Calculated properties

r²SCAN predicts that silver plutonium fluoride (AgPuF6) (space group P-31c) has a hole mass (in the ab plane) of 20 m_e and a hole mass (along c) of 5.8 m_e.